Calculated properties

We ran PET-OMAD-S (machine-learned potential) on zinc gallium nitride (ZnGaN<sub>2</sub>) (P-4m2) and found that its maximum zone-centre phonon frequency ω<sub>max</sub> of the modelled cell is 638.0 cm^-1.
We ran r2SCAN meta-GGA on magnesium cadmium sulfide (MgCd<sub>3</sub>S<sub>4</sub>) (R3m) (-4.5% isotropic strain within the (10-10) plane) and found that its energy difference ΔE with respect to the unstrained lattice is 25.53 meV atom⁻¹ and its average in-plane stress (tensile positive) is -3.632 GPa.
We ran DD-RSH-CAM on sodium barium lanthanum chloride (NaBaLaCl<sub>6</sub>) (P3) (in the NaBaLaBr<sub>6</sub> lattice) and found that its calculated E<sub>gap</sub> is 7.83 eV.
We ran HISS on TaNa<sub>3</sub>Se<sub>2</sub>S<sub>2</sub> (Fmm2) (remark: doubtful) and found that its direction-averaged hole mass m<sub>h</sub> (harmonic mean) is 1.682 m_0.
We ran HISS+SOC on Ru<sub>2</sub>NiAl<sub>3</sub> intermetallic (Cmmm) and found that its calculated E<sub>gap</sub> is 0.00 eV.
We ran HSE06 hybrid DFT on CoPS (cobalt phosphosulphide) (Pmn2<sub>1</sub>) (uniaxial ε_[100] = +2%, ε<sub>⊥</sub> = 0) and found that its nearest-neighbor distance averaged over all atoms is 2.181 Å, its minimum distance from P to its nearest neighbors is 2.159 Å and its d<sub>max</sub> from P to its first coordination shell is 2.249 Å.
When zirconium titanium vanadium silicide (ZrTiV<sub>2</sub>Si<sub>2</sub>) (P4mm) (in the ZrTiTa<sub>2</sub>Si<sub>2</sub> lattice) is calculated with r2SCAN meta-GGA, the nearest-neighbor distance averaged over all atoms is 2.670 Å and the mean distance d<sub>avg</sub> of the 8 nearest atoms from the V site is 2.645 Å.
When antiperovskite Ca3SnO (Pm-3m) (-4.5% uniaxial strain along [111], other dimensions held) is calculated with CHGNet 0.3.0 (machine-learned potential), the lowest zone-centre optic mode frequency (negative when imaginary) is -127.3 cm^-1.
When Ta2ZrMoP4 (Pmm2) is calculated with MACE-MPA-0 (machine-learned potential), the heat of formation is -0.86 eV per atom.
When Tl2HSeBr (P21/m) (-1.2% biaxial strain in the (001) plane) is calculated with r2SCAN meta-GGA, the calculated E<sub>gap</sub> is 1.94 eV.
When ThCr2Si2-type Co<sub>2</sub>SrSi<sub>2</sub> (+1% isotropic strain within the (001) plane) is calculated with HSE06 hybrid DFT, the lowest zone-centre optic mode frequency (negative when imaginary) is 153.6 cm^-1.
We ran HSE06 hybrid DFT on ZrCuIn intermetallic (P6<sub>3</sub>/mmc) (remark: doubtful: it includes the strain energy of another functional's geometry) and found that its heat of formation is -0.28 eV per atom.